| Formula | Symmetry | System | Method | WF [eV] |
|---|---|---|---|---|
| Al<sub>4</sub>FePr<sub>2</sub>Si<sub>2</sub>(001) | I4/mmm | - | r2SCAN | 2.75 |
| NiTmGe<sub>3</sub>(131) | Cmmm | spin polarisation off | r2SCAN | 4.13 |
| Al<sub>2</sub>Rh<sub>4</sub>BaP<sub>2</sub>(001) | I4/mmm | - | r2SCAN | 1.50 |
| La2Ru | Pnnm | (010) surface | PBE | 2.40 |